DFT results

PBEsol predicts that Si: silicon with 2 B and 1 Pt added, and 1 Si removed, in charge state −2, structure 6138f1 has an energy relative to the initial configuration of -0.94 eV.